Calculated properties

BiSbBr2 (C2/m) / r2SCAN+D4, harmonic / lowest optical phonon at Γ (negative if imaginary) by r2SCAN: 29 cm⁻¹ / highest phonon at Γ without the LO shift by r2SCAN: 187 cm⁻¹ / lowest phonon among the waves that double the cell (negative if imaginary) by r2SCAN: 8 cm⁻¹ / most imaginary phonon (negative, or 0 if there is none) by r2SCAN: 0 cm⁻¹ / top of the phonon spectrum by r2SCAN: 187 cm⁻¹ / mean phonon frequency by r2SCAN: 93 cm⁻¹
NbO2F (Pmma) / r2SCAN, harmonic / lowest optical phonon at Γ (negative if imaginary) by r2SCAN: -84 cm⁻¹ / highest phonon at Γ without the LO shift by r2SCAN: 940 cm⁻¹ / lowest phonon among the waves that double the cell (negative if imaginary) by r2SCAN: -61 cm⁻¹ / most imaginary phonon (negative, or 0 if there is none) by r2SCAN: -84 cm⁻¹ / top of the phonon spectrum by r2SCAN: 1018 cm⁻¹
MgRhH (P4/mmm, No. 123) / r2SCAN, harmonic / lowest optical phonon at Γ (negative if imaginary) by r2SCAN: 213 cm⁻¹ / highest phonon at Γ without the LO shift by r2SCAN: 1796 cm⁻¹ / lowest phonon among the waves that double the cell (negative if imaginary) by r2SCAN: 91 cm⁻¹ / most imaginary phonon (negative, or 0 if there is none) by r2SCAN: 0 cm⁻¹ / top of the phonon spectrum by r2SCAN: 2119 cm⁻¹ / mean phonon frequency by r2SCAN: 452 cm⁻¹
monoclinic CuF₂ (P2₁/c, No. 14) / harmonic phonons (r2SCAN, with PBEsol's Born charges) / lowest optical phonon at Γ (negative if imaginary) by r2SCAN: 67 cm⁻¹ / highest phonon at Γ without the LO shift by r2SCAN: 538 cm⁻¹ / lowest phonon among the waves that double the cell (negative if imaginary) by r2SCAN: 71 cm⁻¹ / most imaginary phonon (negative, or 0 if there is none) by r2SCAN: 0 cm⁻¹ / top of the phonon spectrum by r2SCAN: 562 cm⁻¹ / mean phonon frequency by r2SCAN: 270 cm⁻¹
Li₃H₂F (Cmc2₁, No. 36) / r2SCAN, harmonic / lowest optical phonon at Γ (negative if imaginary) by r2SCAN: 125 cm⁻¹ / highest phonon at Γ without the LO shift by r2SCAN: 1142 cm⁻¹ / lowest phonon among the waves that double the cell (negative if imaginary) by r2SCAN: 60 cm⁻¹ / most imaginary phonon (negative, or 0 if there is none) by r2SCAN: 0 cm⁻¹ / top of the phonon spectrum by r2SCAN: 1193 cm⁻¹ / mean phonon frequency by r2SCAN: 540 cm⁻¹
cubic Heusler LuPt₂In / r2SCAN, harmonic / lowest optical phonon at Γ (negative if imaginary) by r2SCAN: 62 cm⁻¹ / highest phonon at Γ without the LO shift by r2SCAN: 141 cm⁻¹ / lowest phonon among the waves that double the cell (negative if imaginary) by r2SCAN: 14 cm⁻¹ / frequency of the most imaginary phonon by r2SCAN (negative, or 0 if there is none): -28 cm⁻¹ / top of the phonon spectrum by r2SCAN: 159 cm⁻¹
NaCd₃SbO₆ (R3̄c, No. 167), element: Sb / r2SCAN, harmonic / lowest optical phonon at Γ (negative if imaginary) by r2SCAN: -27 cm⁻¹ / highest phonon at Γ without the LO shift by r2SCAN: 686 cm⁻¹ / lowest phonon among the waves that double the cell (negative if imaginary) by r2SCAN: 27 cm⁻¹ / most imaginary phonon (negative, or 0 if there is none) by r2SCAN: -27 cm⁻¹ / top of the phonon spectrum by r2SCAN: 686 cm⁻¹
BaPtAs (P6̄m2, No. 187) / r2SCAN+rVV10, harmonic / lowest optical phonon at Γ (negative if imaginary) by r2SCAN: 72 cm⁻¹ / highest phonon at Γ without the LO shift by r2SCAN: 198 cm⁻¹ / lowest phonon among the waves that double the cell (negative if imaginary) by r2SCAN: 49 cm⁻¹ / most imaginary phonon (negative, or 0 if there is none) by r2SCAN: 0 cm⁻¹ / top of the phonon spectrum by r2SCAN: 209 cm⁻¹ / mean phonon frequency by r2SCAN: 103 cm⁻¹
Ba₂GaSbO₆ (Fm3̄m, No. 225), element: Sb / r2SCAN, harmonic / lowest optical phonon at Γ (negative if imaginary) by r2SCAN: 135 cm⁻¹ / highest phonon at Γ without the LO shift by r2SCAN: 720 cm⁻¹ / lowest phonon among the waves that double the cell (negative if imaginary) by r2SCAN: 95 cm⁻¹ / most imaginary phonon (negative, or 0 if there is none) by r2SCAN: 0 cm⁻¹ / top of the phonon spectrum by r2SCAN: 720 cm⁻¹ / mean phonon frequency by r2SCAN: 301 cm⁻¹
Pb₂BrCl₃ (R3m, No. 160) / r2SCAN+rVV10, harmonic / lowest optical phonon at Γ (negative if imaginary) by r2SCAN: 31 cm⁻¹ / highest phonon at Γ without the LO shift by r2SCAN: 176 cm⁻¹ / lowest phonon among the waves that double the cell (negative if imaginary) by r2SCAN: 16 cm⁻¹ / most imaginary phonon (negative, or 0 if there is none) by r2SCAN: 0 cm⁻¹ / top of the phonon spectrum by r2SCAN: 200 cm⁻¹ / mean phonon frequency by r2SCAN: 100 cm⁻¹
KSr₃PaO₆ (R3̄c, No. 167), element: Sr / r2SCAN, harmonic / lowest optical phonon at Γ (negative if imaginary) by r2SCAN: 64 cm⁻¹ / highest phonon at Γ without the LO shift by r2SCAN: 651 cm⁻¹ / lowest phonon among the waves that double the cell (negative if imaginary) by r2SCAN: 45 cm⁻¹ / most imaginary phonon (negative, or 0 if there is none) by r2SCAN: 0 cm⁻¹ / top of the phonon spectrum by r2SCAN: 655 cm⁻¹ / mean phonon frequency by r2SCAN: 244 cm⁻¹
LaRe₄Ge₂ (I4₁/amd, No. 141), element: Ge / r2SCAN, harmonic / lowest optical phonon at Γ (negative if imaginary) by r2SCAN: 49 cm⁻¹ / highest phonon at Γ without the LO shift by r2SCAN: 249 cm⁻¹ / lowest phonon among the waves that double the cell (negative if imaginary) by r2SCAN: 32 cm⁻¹ / most imaginary phonon (negative, or 0 if there is none) by r2SCAN: 0 cm⁻¹ / top of the phonon spectrum by r2SCAN: 265 cm⁻¹ / mean phonon frequency by r2SCAN: 160 cm⁻¹
Pa3Co3Sb4 (I-43d), element: Sb / r2SCAN+rVV10, harmonic / lowest optical phonon at Γ (negative if imaginary) by r2SCAN: 77 cm⁻¹ / highest phonon at Γ without the LO shift by r2SCAN: 240 cm⁻¹ / lowest phonon among the waves that double the cell (negative if imaginary) by r2SCAN: 54 cm⁻¹ / most imaginary phonon (negative, or 0 if there is none) by r2SCAN: 0 cm⁻¹ / top of the phonon spectrum by r2SCAN: 243 cm⁻¹ / mean phonon frequency by r2SCAN: 144 cm⁻¹
1T-TiSeS (P3m1) / r2SCAN+rVV10, harmonic / lowest optical phonon at Γ (negative if imaginary) by r2SCAN: 129 cm⁻¹ / highest phonon at Γ without the LO shift by r2SCAN: 360 cm⁻¹ / lowest phonon among the waves that double the cell (negative if imaginary) by r2SCAN: 26 cm⁻¹ / frequency of the most imaginary phonon by r2SCAN with dispersion forces (negative, or 0 if there is none): 0 cm⁻¹ / top of the phonon spectrum by r2SCAN: 371 cm⁻¹ / mean phonon frequency by r2SCAN: 194 cm⁻¹
Zr₅Ti₉S₂₈ (P2/m, No. 10) / r2SCAN+rVV10, harmonic / lowest optical phonon at Γ (negative if imaginary) by r2SCAN: 27 cm⁻¹ / highest phonon at Γ without the LO shift by r2SCAN: 371 cm⁻¹ / lowest phonon among the waves that double the cell (negative if imaginary) by r2SCAN: 12 cm⁻¹ / most imaginary phonon (negative, or 0 if there is none) by r2SCAN: 0 cm⁻¹ / top of the phonon spectrum by r2SCAN: 388 cm⁻¹ / mean phonon frequency by r2SCAN: 227 cm⁻¹
Li₄Ti₁₁B₆O₁₂ (P321, No. 150) / r2SCAN, harmonic / lowest optical phonon at Γ (negative if imaginary) by r2SCAN: 117 cm⁻¹ / highest phonon at Γ without the LO shift by r2SCAN: 1052 cm⁻¹ / lowest phonon among the waves that double the cell (negative if imaginary) by r2SCAN: 64 cm⁻¹ / most imaginary phonon (negative, or 0 if there is none) by r2SCAN: 0 cm⁻¹ / top of the phonon spectrum by r2SCAN: 1052 cm⁻¹ / mean phonon frequency by r2SCAN: 437 cm⁻¹
La₂IO₆Cl (P2₁/c, No. 14), element: I / r2SCAN, harmonic / lowest optical phonon at Γ (negative if imaginary) by r2SCAN: 26 cm⁻¹ / highest phonon at Γ without the LO shift by r2SCAN: 731 cm⁻¹ / lowest phonon among the waves that double the cell (negative if imaginary) by r2SCAN: -15 cm⁻¹ / most imaginary phonon (negative, or 0 if there is none) by r2SCAN: -15 cm⁻¹ / top of the phonon spectrum by r2SCAN: 752 cm⁻¹
TiO2-II (Pbcn) / r2SCAN, harmonic / lowest optical phonon at Γ (negative if imaginary) by r2SCAN: 147 cm⁻¹ / highest phonon at Γ without the LO shift by r2SCAN: 822 cm⁻¹ / lowest phonon among the waves that double the cell (negative if imaginary) by r2SCAN: 92 cm⁻¹ / most imaginary phonon (negative, or 0 if there is none) by r2SCAN: 0 cm⁻¹ / top of the phonon spectrum by r2SCAN: 850 cm⁻¹ / mean phonon frequency by r2SCAN: 393 cm⁻¹ [observed: TiO2 (rutile, P42/mnm): highest zone-centre phonon = 826 cm⁻¹ (B2g, highest Raman-active mode)]
RaPbF4 (Cm) / r2SCAN, harmonic / lowest optical phonon at Γ (negative if imaginary) by r2SCAN: 21 cm⁻¹ / highest phonon at Γ without the LO shift by r2SCAN: 294 cm⁻¹ / lowest phonon among the waves that double the cell (negative if imaginary) by r2SCAN: -23 cm⁻¹ / most imaginary phonon (negative, or 0 if there is none) by r2SCAN: -23 cm⁻¹ / top of the phonon spectrum by r2SCAN: 329 cm⁻¹
BaZn₇S₈ (P4̄m2, No. 115) / r2SCAN, harmonic / lowest optical phonon at Γ (negative if imaginary) by r2SCAN: 19 cm⁻¹ / highest phonon at Γ without the LO shift by r2SCAN: 340 cm⁻¹ / lowest phonon among the waves that double the cell (negative if imaginary) by r2SCAN: 10 cm⁻¹ / most imaginary phonon (negative, or 0 if there is none) by r2SCAN: 0 cm⁻¹ / top of the phonon spectrum by r2SCAN: 341 cm⁻¹ / mean phonon frequency by r2SCAN: 202 cm⁻¹
rock salt ThSe, at: X / r2SCAN, harmonic / lowest optical phonon at Γ (negative if imaginary) by r2SCAN: 185 cm⁻¹ / highest phonon at Γ without the LO shift by r2SCAN: 185 cm⁻¹ / lowest phonon among the waves that double the cell (negative if imaginary) by r2SCAN: -38 cm⁻¹ / most imaginary phonon (negative, or 0 if there is none) by r2SCAN: -38 cm⁻¹ / top of the phonon spectrum by r2SCAN: 191 cm⁻¹ / lowest phonon at X (negative if imaginary) by r2SCAN: -38 cm⁻¹
AlRh(BO₃)₂ (R3̄, No. 148), element: Al / r2SCAN, harmonic / lowest optical phonon at Γ (negative if imaginary) by r2SCAN: 308 cm⁻¹ / highest phonon at Γ without the LO shift by r2SCAN: 1285 cm⁻¹ / lowest phonon among the waves that double the cell (negative if imaginary) by r2SCAN: 155 cm⁻¹ / most imaginary phonon (negative, or 0 if there is none) by r2SCAN: 0 cm⁻¹ / top of the phonon spectrum by r2SCAN: 1402 cm⁻¹ / mean phonon frequency by r2SCAN: 596 cm⁻¹
RaPb₂F₆ (P3̄m1, No. 164) / r2SCAN, harmonic / lowest optical phonon at Γ (negative if imaginary) by r2SCAN: 30 cm⁻¹ / highest phonon at Γ without the LO shift by r2SCAN: 315 cm⁻¹ / lowest phonon among the waves that double the cell (negative if imaginary) by r2SCAN: 24 cm⁻¹ / most imaginary phonon (negative, or 0 if there is none) by r2SCAN: 0 cm⁻¹ / top of the phonon spectrum by r2SCAN: 334 cm⁻¹ / mean phonon frequency by r2SCAN: 153 cm⁻¹
Cs₂KIrBr₆ (Fm3̄m, No. 225), element: Cs / r2SCAN, harmonic / lowest optical phonon at Γ (negative if imaginary) by r2SCAN: 11 cm⁻¹ / highest phonon at Γ without the LO shift by r2SCAN: 217 cm⁻¹ / lowest phonon among the waves that double the cell (negative if imaginary) by r2SCAN: 13 cm⁻¹ / most imaginary phonon (negative, or 0 if there is none) by r2SCAN: 0 cm⁻¹ / top of the phonon spectrum by r2SCAN: 226 cm⁻¹ / mean phonon frequency by r2SCAN: 96 cm⁻¹
BeWN₂ (P6₃mc, No. 186), element: Be / r2SCAN, harmonic / lowest optical phonon at Γ (negative if imaginary) by r2SCAN: 81 cm⁻¹ / highest phonon at Γ without the LO shift by r2SCAN: 1135 cm⁻¹ / lowest phonon among the waves that double the cell (negative if imaginary) by r2SCAN: 56 cm⁻¹ / most imaginary phonon (negative, or 0 if there is none) by r2SCAN: 0 cm⁻¹ / top of the phonon spectrum by r2SCAN: 1138 cm⁻¹ / mean phonon frequency by r2SCAN: 501 cm⁻¹
Ca₄SiO₆ (R3̄c, No. 167), element: Ca / r2SCAN, harmonic / lowest optical phonon at Γ (negative if imaginary) by r2SCAN: 118 cm⁻¹ / highest phonon at Γ without the LO shift by r2SCAN: 651 cm⁻¹ / lowest phonon among the waves that double the cell (negative if imaginary) by r2SCAN: 94 cm⁻¹ / most imaginary phonon (negative, or 0 if there is none) by r2SCAN: 0 cm⁻¹ / top of the phonon spectrum by r2SCAN: 727 cm⁻¹ / mean phonon frequency by r2SCAN: 361 cm⁻¹
Li₂MgGeO₄ (C2/m, No. 12) / r2SCAN, harmonic / lowest optical phonon at Γ (negative if imaginary) by r2SCAN: 109 cm⁻¹ / highest phonon at Γ without the LO shift by r2SCAN: 707 cm⁻¹ / lowest phonon among the waves that double the cell (negative if imaginary) by r2SCAN: 94 cm⁻¹ / most imaginary phonon (negative, or 0 if there is none) by r2SCAN: 0 cm⁻¹ / top of the phonon spectrum by r2SCAN: 779 cm⁻¹ / mean phonon frequency by r2SCAN: 413 cm⁻¹
Ba4Ti3SnO12 (Cm) / r2SCAN+rVV10, harmonic / lowest optical phonon at Γ (negative if imaginary) by r2SCAN: 68 cm⁻¹ / highest phonon at Γ without the LO shift by r2SCAN: 773 cm⁻¹ / lowest phonon among the waves that double the cell (negative if imaginary) by r2SCAN: 41 cm⁻¹ / most imaginary phonon (negative, or 0 if there is none) by r2SCAN: 0 cm⁻¹ / top of the phonon spectrum by r2SCAN: 773 cm⁻¹ / mean phonon frequency by r2SCAN: 312 cm⁻¹
HfTcSb (Pnma, No. 62), element: Sb / r2SCAN, harmonic / lowest optical phonon at Γ (negative if imaginary) by r2SCAN: 58 cm⁻¹ / highest phonon at Γ without the LO shift by r2SCAN: 263 cm⁻¹ / lowest phonon among the waves that double the cell (negative if imaginary) by r2SCAN: 42 cm⁻¹ / most imaginary phonon (negative, or 0 if there is none) by r2SCAN: 0 cm⁻¹ / top of the phonon spectrum by r2SCAN: 264 cm⁻¹ / mean phonon frequency by r2SCAN: 152 cm⁻¹
CaSbIO7 (Imma), element: Sb / r2SCAN+rVV10, harmonic / lowest optical phonon at Γ (negative if imaginary) by r2SCAN: 84 cm⁻¹ / highest phonon at Γ without the LO shift by r2SCAN: 849 cm⁻¹ / lowest phonon among the waves that double the cell (negative if imaginary) by r2SCAN: -3 cm⁻¹ / top of the phonon spectrum by r2SCAN: 893 cm⁻¹
LaLu₅Ru₂Rh₂ (P4/mmm, No. 123), element: La / r2SCAN, harmonic / lowest optical phonon at Γ (negative if imaginary) by r2SCAN: 30 cm⁻¹ / highest phonon at Γ without the LO shift by r2SCAN: 171 cm⁻¹ / lowest phonon among the waves that double the cell (negative if imaginary) by r2SCAN: -48 cm⁻¹ / most imaginary phonon (negative, or 0 if there is none) by r2SCAN: -48 cm⁻¹ / top of the phonon spectrum by r2SCAN: 177 cm⁻¹
TlBiTe2 (R-3m), element: Tl / r2SCAN+rVV10, harmonic / lowest optical phonon at Γ (negative if imaginary) by r2SCAN: 46 cm⁻¹ / highest phonon at Γ without the LO shift by r2SCAN: 111 cm⁻¹ / lowest phonon among the waves that double the cell (negative if imaginary) by r2SCAN: 26 cm⁻¹ / most imaginary phonon (negative, or 0 if there is none) by r2SCAN: 0 cm⁻¹ / top of the phonon spectrum by r2SCAN: 135 cm⁻¹ / mean phonon frequency by r2SCAN: 70 cm⁻¹